Calculated properties

* orthorhombic RbSn2F5 (Imm2): DD-r²SCANH with spin-orbit coupling difference between the lowest direct and fundamental band gaps (E_dir − Eg) in DD-r2SCANH 0.00 eV
* orthorhombic CsPb2Nb3O10 (Pmc21): DD-r²SCANH with spin-orbit coupling difference between the lowest direct and fundamental band gaps (E_dir − Eg) in DD-r2SCANH 0.87 eV
* tetragonal HgZnCl4 (I-4): DD-r²SCANH with spin-orbit coupling difference between the lowest direct and fundamental band gaps (E_dir − Eg) in DD-r2SCANH 0.00 eV
* monoclinic K2LuScS4 (P2/m): DD-r²SCANH with spin-orbit coupling difference between the lowest direct and fundamental band gaps (E_dir − Eg) in DD-r2SCANH 0.00 eV
* orthorhombic LaSnI5 (Cmcm): DD-r²SCANH with spin-orbit coupling difference between the lowest direct and fundamental band gaps (E_dir − Eg) in DD-r2SCANH 0.58 eV
* tetragonal La2MgO4 (I4/mmm): DD-r²SCANH with spin-orbit coupling difference between the lowest direct and fundamental band gaps (E_dir − Eg) in DD-r2SCANH 0.10 eV
* monoclinic Cs3BAs2 (C2/c): DD-r²SCANH with spin-orbit coupling difference between the lowest direct and fundamental band gaps (E_dir − Eg) in DD-r2SCANH 0.05 eV
* trigonal NaIrPbH6 (P3m1): DD-r²SCANH with spin-orbit coupling difference between the lowest direct and fundamental band gaps (E_dir − Eg) in DD-r2SCANH 0.31 eV
* monoclinic RbSbSe2 (C2/c): DD-r²SCANH with spin-orbit coupling difference between the lowest direct and fundamental band gaps (E_dir − Eg) in DD-r2SCANH 0.06 eV
* chalcopyrite AgGaSe2 (I-42d): DD-r²SCANH with spin-orbit coupling difference between the lowest direct and fundamental band gaps (E_dir − Eg) in DD-r2SCANH 0.00 eV
* trigonal CsCu3O2 (P-3m1): DD-r²SCANH with spin-orbit coupling difference between the lowest direct and fundamental band gaps (E_dir − Eg) in DD-r2SCANH 0.27 eV
* hexagonal CsPb(CO3)F (P-6m2): DD-r²SCANH with spin-orbit coupling difference between the lowest direct and fundamental band gaps (E_dir − Eg) in DD-r2SCANH 0.00 eV
* cubic NaCaAs (F-43m): DD-r²SCANH with spin-orbit coupling difference between the lowest direct and fundamental band gaps (E_dir − Eg) in DD-r2SCANH 0.03 eV
* rhombohedral LuAuO2 (R-3m): DD-r²SCANH with spin-orbit coupling difference between the lowest direct and fundamental band gaps (E_dir − Eg) in DD-r2SCANH 0.00 eV
* rutile SnO2 (P42/mnm): DD-r²SCANH with spin-orbit coupling difference between the lowest direct and fundamental band gaps (E_dir − Eg) in DD-r2SCANH 0.00 eV
* orthorhombic Li4CuCl5 (Cmmm): DD-r²SCANH with spin-orbit coupling difference between the lowest direct and fundamental band gaps (E_dir − Eg) in DD-r2SCANH 1.19 eV
* monoclinic Ag3SbS3 (P21/c): DD-r²SCANH with spin-orbit coupling difference between the lowest direct and fundamental band gaps (E_dir − Eg) in DD-r2SCANH 0.05 eV
* tetragonal Sr2ZnO2Br2 (I4/mmm): DD-r²SCANH with spin-orbit coupling difference between the lowest direct and fundamental band gaps (E_dir − Eg) in DD-r2SCANH 1.52 eV
* Ac3GaO6 (P21/c): DD-r²SCANH with spin-orbit coupling difference between the lowest direct and fundamental band gaps (E_dir − Eg) in DD-r2SCANH 0.28 eV
* NaYO2 (R-3m): DD-r²SCANH with spin-orbit coupling difference between the lowest direct and fundamental band gaps (E_dir − Eg) in DD-r2SCANH 0.00 eV
* LuSc(BO3)2 (P2/c): DD-r²SCANH with spin-orbit coupling difference between the lowest direct and fundamental band gaps (E_dir − Eg) in DD-r2SCANH 0.00 eV
* tetragonal Li6MoN4 (P42/nmc): DD-r²SCANH with spin-orbit coupling difference between the lowest direct and fundamental band gaps (E_dir − Eg) in DD-r2SCANH 0.05 eV
* tetragonal SrLa2S2F4 (I4/mmm): DD-r²SCANH with spin-orbit coupling difference between the lowest direct and fundamental band gaps (E_dir − Eg) in DD-r2SCANH 0.00 eV
* CsAsTeO6 (P312): DD-r²SCANH with spin-orbit coupling difference between the lowest direct and fundamental band gaps (E_dir − Eg) in DD-r2SCANH 0.31 eV